First-principles data

At the HSE06 level, trigonal PbBi4Te7(0001) (space group P-3m1) (top layer Te, then Bi, Te and Bi, from the bulk band edges) shows an ionization energy of 5.30 eV.
At the HSE06 level, the (10-14) surface of α-NaFeO2-type SrHfN2 (space group R-3m) (ending in N over SrHf, from the bulk band edges) shows an ionization energy of 3.26 eV.
According to r2SCAN, monoclinic Sr2Bi2O2Se3(001) (space group C2/m) (top layer half a plane of Se, then Bi, from the bulk band edges) has an ionization energy of 4.80 eV.
At the r2SCAN+rVV10 level, the (001) surface of SI2O6 (space group C2/c) (ending in O over 2 O, from the bulk band edges) shows an ionization energy of 7.40 eV.
At the r2SCAN level, double perovskite Ba2MgUO6(111) (top layer half a plane of Mg, then BaO3, from the bulk band edges) shows an ionization energy of 4.56 eV.
According to HSE06, cubic SiAs4Se8(311) (space group F-43m) (top layer half a plane of Se, then Si and 2 As, from the bulk band edges) has an ionization energy of 5.45 eV.
According to r2SCAN, orthorhombic RhPS(001) (space group Pca2_1) (top layer P, then Rh, from the bulk band edges) has an ionization energy of 6.14 eV.
At the r2SCAN+U level, low-temperature 4H-strontium manganite(001) (top layer O, then Mn, from the bulk band edges) shows an ionization energy of 8.09 eV.
At the HSE06 level, the (110) surface of Ba3CaSn2 (space group Ibam) (ending in Sn over Ba, from the bulk band edges) shows an ionization energy of 2.87 eV.
According to HSE06, the (001) surface of ScNbCo2Bi2 (space group Pmn21) (ending in Co over ScBi, from the bulk band edges) has an ionization energy of 4.08 eV.
At the HSE06 level, the (010) surface of TiSnO4 (space group Cm) (ending in O over TiSnO2, from the bulk band edges) shows an ionization energy of 8.72 eV.
According to HSE06, the (101) surface of AgCuAl2Te4 (space group I-4) (ending in Te over Al, from the bulk band edges) has an ionization energy of 5.56 eV.
At the HSE06 level, tetragonal CrTaF6(001) (space group I4/mmm) (top layer F, then CrTaF4, from the bulk band edges) shows an ionization energy of 4.98 eV.
According to r2SCAN+rVV10, monoclinic BiScS3(10-2) (space group P2_1/m) (top layer S (out of ScS), then BiS, Sc (out of ScS) and S, from the bulk band edges) has an ionization energy of 6.11 eV.
According to HSE06, tetragonal Mg2SnGeP4(110) (space group I-4) (top layer P, then MgSn, from the bulk band edges) has an ionization energy of 5.76 eV.
At the HSE06 level, monoclinic TiSn9O20(11-1) (space group C2/m) (top layer 5 O, then TiSn4, from the bulk band edges) shows an ionization energy of 9.11 eV.